DFT results

ωB97M-V//ωB97X-D3(BJ) predicts that gaseous NiH(CH2CHCH2) has an energy of the triplet relative to the singlet of 28.4 kJ/mol.
PBE0-D3(BJ) gives gaseous YI an energy of the triplet relative to the singlet of 28.2 kJ/mol.
r2SCAN-D4//PBE0-D3(BJ) gives gaseous PdI2 an energy of the triplet relative to the singlet of 3.8 kJ/mol.
ωB97M-V//ωB97X-D3(BJ) gives gaseous Rh(NH2NH)Cl2 an energy of the triplet relative to the singlet of 26.7 kJ/mol.
r2SCAN-D4//PBE0-D3(BJ) predicts that gaseous Ta(NMe2)3 has an energy of the triplet relative to the singlet of 15.6 kJ/mol.
PBE0-D3(BJ)//ωB97X-D3(BJ) predicts that gaseous RhH(SiH3)Cl3 (remark: a ground state's spin is unsure; a species has a lower, rearranged form) has an energy of the triplet relative to the singlet of 9.7 kJ/mol.
PW6B95-D3(BJ)//ωB97X-D3(BJ) predicts that gaseous Mo(CH2SiH2CH2SiH2N(CH3)2)(N(CH3)2)3 has an energy of the triplet relative to the singlet of 13.2 kJ/mol.
r2SCAN-D4//ωB97X-D3(BJ) predicts that gaseous RuH(CH3)(tmm)(CO)2 (tmm: trimethylenemethane) (remark: a species has a lower, rearranged form) has an energy of the triplet relative to the singlet of 5.7 kJ/mol.